Calculated properties

r2SCAN on HSE06 geometries run on monoclinic HfO2, Ir_Hf, charge +2, spin 3/2, about C1 symmetry, nucleus: O with 1 Ir at 1.88 Å and 2 Hf at 2.29 to 2.33 Å, 1.88 Å from the atom with the most spin (remark: the ground state is unsure; in a test radical the isotropic part was over 25% off the all-electron value) finished: isotropic part of the ¹⁷O hyperfine tensor = -14.7 MHz, axial component of the ¹⁷O hyperfine tensor, (A∥ − A_iso)/2 = -9.31 MHz
HSE run on corundum (Al2O3), W_i, charge +2, spin 1, about S6 symmetry, nucleus: O with 4 Al at 1.89 to 2.17 Å and 1 W at 2.08 Å, 2.08 Å from the atom with the most spin, mean of 6 alike finished: isotropic part of the ¹⁷O hyperfine tensor = 0.36 MHz, axial component of the ¹⁷O hyperfine tensor, (A∥ − A_iso)/2 = 2.68 MHz, CQ(¹⁷O) = 1.45 MHz, electric field gradient asymmetry parameter = 0.87, net spin within the atom's Voronoi cell = 0.078 electrons, PAW-sphere p spin population of the atom = 0.025 electrons
DD-PBE0 on HSE06 geometries run on monoclinic ZrO2, Pt_Zr, charge +2, spin 1, about C1 symmetry, nucleus: O with 1 Pt at 1.98 Å and 3 Zr at 2.24 to 2.45 Å, 2.94 Å from the atom with the most spin (remark: a lower, rearranged state exists) finished: isotropic part of the ¹⁷O hyperfine tensor = -4.49 MHz, axial component of the ¹⁷O hyperfine tensor, (A∥ − A_iso)/2 = -11.0 MHz, CQ(¹⁷O) = -6.38 MHz, net spin within the atom's Voronoi cell = 0.135 electrons